[DFT-PBEsol] GeCAs2O [Cc]: mean distance from C to its nearest neighbour = 1.363 Å
[DFT (r2SCAN)] SnMgSiGeN4 [Cm], 1 + 1 superlattice: volume = 12.6 Å³ per atom
[rev-vdW-DF2] GeSb2Te4, atomically thin sheet, 2L, θ = 180°, Te atop Te: lattice constant a = 4.239 Å, mean distance to the nearest neighbour = 2.982 Å, height between the outermost atoms = 26.19 Å, spacing of the two layers' centres = 15.06 Å
[DFT-PBE] NiBr2, atomically thin sheet, 2L, θ = 0°, Br aligned over a deeper Br atom: net magnetic moment = 0.67 μB per atom
[DFT (r2SCAN)] Pd2GeSi [Pmc21, #26]: density of states within about 0.4 eV of the Fermi level = 0.261 states/eV per atom
[hybrid DFT (HSE06)] CdHgZn2S4 [P3m1, #156], 1/1 superlattice: calculated band gap = 1.58 eV
[DFT-PBEsol] MgZnCd2Te4 [P-4m2], 2 + 2 superlattice: density = 5.293 g/cm³, mean distance to the nearest neighbour = 2.740 Å, lattice constant a = 4.498 Å, lattice constant c = 25.59 Å, mean distance from Mg to its 4 nearest neighbours = 2.775 Å, mean distance from Zn to its 4 nearest neighbours = 2.662 Å
[DFT-PBE] WMoRu6 [P-6m2, #187]: lattice constant a = 5.499 Å, lattice constant c = 4.361 Å, density = 12.89 g/cm³, mean distance to the nearest neighbour = 2.697 Å, mean distance from Ru to its 12 nearest neighbours = 2.723 Å
[DFT-PBE] WMoSe4 [P-6m2, #187]: mean electron effective mass = 0.49 electron masses
[DFT-PBE] NbCr2RuN2 [P4mm]: calculated band gap = 0.00 eV
[LAK] GaSe, atomically thin sheet (remark: doubtful: it includes the strain energy of another functional's geometry): formation energy = -0.68 eV per atom
[optB88-vdW] MoTeSe [R3m, #160]: volume = 24.3 Å³ per atom
[SCAN] NbCoPtAl [Pmmm] (remark: doubtful: the average over energy may be far from the value at the Fermi level itself, and can even change the other way): density of states within about 0.4 eV of the Fermi level = 0.849 states/eV per atom
[GW (G0W0 from PBE)] ferroelectric LiNbO3: calculated band gap = 5.04 eV [experiment: band gap = 4.2 eV (trigonal, single crystal)]
[DFT (LDA)] SnSe2, atomically thin sheet, bilayer, parallel stacking, Se over Se: electron affinity = 5.49 eV
[PBE+D3(BJ)] MoSe2, atomically thin sheet, bilayer, parallel stacking, Se over Se: lattice constant a = 3.280 Å, mean distance to the nearest neighbour = 2.530 Å, height between the outermost atoms = 10.37 Å, spacing of the two layers' centres = 7.011 Å